DFT results

| formula | space group | case | method | result |
|---|---|---|---|---|
| In2AlGaSe2Te2 | Pm | - | PBE+D3(BJ) | max. Γ phonon freq. (computed cell) 351.1 1/cm; mixing enthalpy with respect to Pm InGaSeTe and Pm InAlSeTe 14.82 meV per atom |
| MgSbS3 | - | 2D sheet | PBE | max. Γ phonon freq. (computed cell) 365.6 1/cm |
| InAlGa2As4 (indium aluminum gallium arsenide) | P-42m | - | LDA | max. Γ phonon freq. (computed cell) 355.5 1/cm; mixing enthalpy with respect to P-43m InGa3As4 and P-43m InAl3As4 2.031 meV per atom |
| ordered HgTe0.75S0.25 | P-43m | - | LDA | max. Γ phonon freq. (computed cell) 231.6 1/cm; mixing enthalpy with respect to F-43m HgTe and F-43m HgS 23.29 meV per atom |
| ordered Sn0.5Ge0.5Se | P4/mmm | - | LDA | max. Γ phonon freq. (computed cell) 129.4 1/cm |
| indium(II) sulfide | Fm-3m | - | PET-MAD-S 1.6 (machine-learned potential) | max. Γ phonon freq. (computed cell) 190.8 1/cm |
| K2WBr5Cl | I4mm | - | PET-OMat-S (machine-learned potential) | max. Γ phonon freq. (computed cell) 295.7 1/cm |
| CdZn3S4 | Amm2 | - | r2SCAN+D3(BJ) | max. Γ phonon freq. (computed cell) 356.7 1/cm |
| CuPt-ordered In0.5Al0.5P | - | - | PBE | max. Γ phonon freq. (computed cell) 408.4 1/cm |
| ZrPdTe4 (zirconium palladium telluride) | C2/m | - | MACE-MPA-0 (machine-learned potential) | max. Γ phonon freq. (computed cell) 164.8 1/cm |
| ordered Si0.5Ge0.5O2 | C222_1 | - | PBE | max. Γ phonon freq. (computed cell) 1057 1/cm |
| B2PN | - | sheet | PBE | max. Γ phonon freq. (computed cell) 1230 1/cm |
| Na3LiC2O6 | Cm | - | MACE-MPA-0 (machine-learned potential) | max. Γ phonon freq. (computed cell) 1421 1/cm |
| Sn3Ge3Se3Te2S | Amm2 | - | PET-OMAD-S (machine-learned potential) | max. Γ phonon freq. (computed cell) 224.4 1/cm |
| Rb2SnBrCl5 | I4mm | - | PBEsol | max. Γ phonon freq. (computed cell) 295.5 1/cm; mixing enthalpy with respect to Fm-3m Rb2SnBr6 and Fm-3m Rb2SnCl6 2.747 meV per atom |
| ordered Bi2Se0.5S2.5 | P2_1/m | - | PET-OMat-S (machine-learned potential) | max. Γ phonon freq. (computed cell) 283.5 1/cm; mixing enthalpy with respect to Pnma Bi2Se3 and Pnma Bi2S3 1.580 meV per atom |
| tetragonal CaTiO3 | I4/mcm | - | PBEsol | max. Γ phonon freq. (computed cell) 827.1 1/cm |
| In4Sb3As | P-43m | - | CHGNet 0.3.0 (machine-learned potential) | max. Γ phonon freq. (computed cell) 130.0 1/cm; mixing enthalpy with respect to F-43m InAs and F-43m InSb 1.587 meV per atom |
| SiC3 | P-4m2 | - | PBE | max. Γ phonon freq. (computed cell) 1039 1/cm |
| ordered LiBr0.25Cl0.75 | Pm-3m | - | PBEsol | max. Γ phonon freq. (computed cell) 307.5 1/cm; mixing enthalpy with respect to Fm-3m LiBr and Fm-3m LiCl 12.24 meV per atom |
| ordered AlP0.5As0.5 | P3m1 | - | GFN1-xTB (tight binding) | max. Γ phonon freq. (computed cell) 394.2 1/cm |
| NaCrF4 (sodium chromium fluoride) | P2/m | - | PBEsol | max. Γ phonon freq. (computed cell) 580.1 1/cm; maximum local spin moment 2.307 μ_B |
| Te2Se | C2 | - | PET-OMat-S+D3(BJ) (machine-learned potential) | max. Γ phonon freq. (computed cell) 166.1 1/cm; mixing enthalpy (reference states: Te and Se, both in space group P3121) -32.18 meV per atom |
| GeWO5 | Pmma | - | PET-OMat-S (machine-learned potential) | max. Γ phonon freq. (computed cell) 935.4 1/cm |